{"formula": "BaCaSi", "sg": "Pnma, orthorhombic", "xc": "DFT-HSE06", "E (HSE06) [GPa]": 51, "shear modulus G [GPa]": 20.7, "bulk modulus calculated with the HSE06 hybrid functional [GPa]": 33, "ν_poly": 0.242}
{"formula": "Ti2ZnIn", "sg": "P4/mmm", "xc": "DFT-PBEsol", "formation energy [eV/atom]": -0.2}
{"formula": "Ca4N2S", "sg": "Cmcm, orthorhombic", "xc": "diffusion Monte Carlo on cohesion (with LDA's fixed nodes)", "cohesive energy E_coh from diffusion quantum Monte Carlo [eV/atom]": 4.18}
{"formula": "gamma-MoC", "sg": "P-6m2, hexagonal", "xc": "r2SCAN, at 300 K with vibrations", "r2SCAN volume at 300 K including vibrational effects [Å³ per atom]": 10.42}
{"formula": "RaSi", "sg": "Cmcm", "xc": "DFT-r2SCAN", "formation energy [eV/atom]": -0.3}
{"formula": "Y2O2Se", "sg": "P-3m1, trigonal", "xc": "the RPA on the bulk modulus (on r2SCAN's orbitals)", "RPA bulk modulus [GPa]": 122}
{"formula": "Sr2Pd3", "sg": "Cmce", "xc": "DFT-r2SCAN", "crystal density [g cm⁻³]": 7.01, "energy above the convex hull of competing phases [meV/atom]": -6, "atomization energy per atom [eV/atom]": 3.82, "density of states at the Fermi level [per eV per atom]": 0.22}
{"formula": "BiPd3O6", "sg": "Cmmm, orthorhombic", "xc": "DFT-r2SCAN", "volume per atom [Å³ per atom]": 12}